Computed values

Calculations on an AuCu$_3$Sn$_4$(10$\bar{1}$0) slab in P$\bar{3}$m1 (7.4 Å thick layer) with PBE yield a workfunction of 4.19 eV.
With r²SCAN, we obtain for a L1₁-ordered PtCu(11$\bar{2}$0) slab (6.8 Å thick layer) a workfunction of 4.60 eV.
Calculations on a sheet of 2H-vanadium disulfide (number of layers: 1) with LDA (remark: doubtful) yield a workfunction of 6.14 eV.
Calculations on an ordered Sr$_{0.5}$Ca$_{0.5}$(110) slab in P4/mmm (8.6 Å thick layer) with PBE yield a workfunction of 2.53 eV.